Calculated properties

Crystal; Symmetry; Theory; Magnetic moment per atom [Bohr magnetons per atom]
IrSeI; F-43m; r2SCAN+rVV10; 0.0
AlBaLiF₆; F4̄3m; PBE; 0.0